crystal & space group & system & theory & remark & result \\
\hline
K$_{5}$In$_{2}$SbTe$_{4}$S$_{4}$ & P$\bar{4}$2m & - & r2SCAN+rVV10 & - & net magnetic moment 0.00 μB per atom \\
CaAuH & Cmcm & (041) surface plane & r2SCAN meta-GGA & - & surface energy 0.58 J/m² \\
Na$_{2}$MgSnSe$_{4}$ & I$\bar{4}$2m & - & GGA-PBEsol & - & volume 24.2 Å³ per atom \\
HfTa$_{3}$Si$_{2}$ & Fmm2 & - & r2SCAN meta-GGA & - & shear modulus 130 GPa; Young's modulus 323 GPa \\
Sr$_{2}$AlVO$_{6}$ & Fm$\bar{3}$m & - & evGW0 & - & computed band gap 3.15 eV \\
Al2Ge5O13 & C2/c & - & G₀W₀@r2SCAN, before the exciton & - & computed band gap by G0W0, before the exciton 5.75 eV \\
YPaO$_{4}$ & I4$_{1}$/amd & - & r2SCAN meta-GGA & - & electronic permittivity by r2SCAN 5.01 \\
TaCu3Po4 & P-43m & - & r2SCAN meta-GGA & - & computed band gap 1.04 eV \\
aluminum vanadate (AlVO$_{4}$) & P$\bar{1}$ & - & r2SCAN meta-GGA & - & formation energy -2.86 eV per atom \\
AgZn$_{23}$O$_{24}$ & C2/m & - & r2SCANh & - & density 7.07 g/cm³; energy above competing phases 117 meV/atom \\
Mn$_{3}$V$_{3}$O$_{8}$ & P$\bar{1}$ & (001) surface plane & RPBE & on (001), next to Mn & barrier to splitting gaseous CO2 in RPBE 0.27 eV; barrier to splitting adsorbed CO2 in RPBE 1.21 eV; transition-state energy for splitting CO2 in RPBE 0.27 eV; energy of CO2's fragments side by side in RPBE -0.18 eV \\
ordered Cs$_{1.5}$Li$_{0.5}$Mo$_{3}$Se$_{4}$ & P$\bar{1}$ & - & r2SCAN meta-GGA & - & density 5.70 g/cm³; cohesive energy 4.08 eV/atom \\
Mn$_{6}$Si$_{2}$B & P$\bar{6}$2m & - & r2SCAN meta-GGA & - & formation energy -0.30 eV per atom \\
SrGa$_{2}$P$_{2}$ & R$\bar{3}$m & - & r2SCAN+rVV10 & - & computed least direct gap 0.73 eV; computed band gap with spin-orbit coupling 0.23 eV \\
Li$_{4}$RhH$_{4}$ & I4/m & (120) surface plane & GGA-PBEsol & - & surface energy 0.76 J/m² \\
Mn$_{3}$Pt$_{4}$Al & P4/mmm & - & r2SCAN meta-GGA & - & largest atomic moment 4.06 μB; magnetisation 0.00 T; size of the spin polarisation at Fermi level 0.00 %; lead of parallel spins over the best other order -166 meV per magnetic atom \\